Calculated properties

ωB97X run on chalcopyrite zinc tin nitride, under 5 GPa finished: calculated band gap E_g = 6.07 eV
LDA run on Rb₂KTlCl₄ [#10] finished: conduction-band effective mass = 0.59 m0
LC-ωPBE run on VTiTaO₆ [#102] finished: net spin moment = 0.22 μB per atom
HSE06 run on K₂ZrF₆ (potassium hexafluorozirconate) [#162] finished: calculated band gap E_g = 9.23 eV
rVV10 run on Sn3As2P [C2/m] finished: bulk modulus K = 33 GPa
PET-MAD-S 1.6 (machine-learned potential) run on La₃Ge [#221] finished: C11 = 38.00 GPa, C12 = 46.24 GPa, C44 = 14.20 GPa
PBEsol run on HgP₂ [#12] finished: mass density = 7.166 g/cm^3, ⟨d_NN⟩ = 2.456 Å, cell parameter a = 3.123 Å, unit-cell parameter b = 5.091 Å, mean distance between the P site and its first-shell neighbors = 2.191 Å
PET-OMAD-S (machine-learned potential) run on In₃Ga₂P₄Sb [#160], ε_biax = -0.8% in the (0001) plane finished: lowest ω_opt(Γ) (< 0 if imaginary) = 27.12 cm⁻¹
HSE06 run on LaZnSi [P-6m2], +1% biaxial strain in the (0001) plane finished: DOS near E_F (about ±0.2 eV) = 0.507 states/eV per atom, Fermi velocity averaged over the Fermi surface = 4.610 10⁵ m/s, energy relative to the unstrained structure = 2.672 meV per atom, mean in-plane stress σ_∥ (positive = tensile) = 1.902 GPa
N12 run on As₂O₂Se [#139] finished: lowest ω_opt(Γ) (< 0 if imaginary) = -213.7 cm⁻¹
rVV10 run on Al2SeS [P3m1] finished: cell volume per atom = 23.9 A^3/atom
r2SCAN run on HfPt₃B [#221] finished: lowest ω_opt(Γ) (< 0 if imaginary) = -114.5 cm⁻¹
PBEsol run on Rb₂Li₂SnO₄ [#12] finished: cell volume per atom = 13.5 A^3/atom
Stillinger-Weber (force field) run on Zn₄SeS₂Te [#82], ε_biax = +2% in the (100) plane finished: cell volume per atom = 23.2 A^3/atom
HSE06 run on Ag₂CdGeS₄ [#121], uniaxial strain ∥ [100]: +1% finished: lowest ω_opt(Γ) (< 0 if imaginary) = 41.65 cm⁻¹
r2SCAN run on Gd3YIr6Ga2 [R3m] finished: net spin moment = 1.78 μB per atom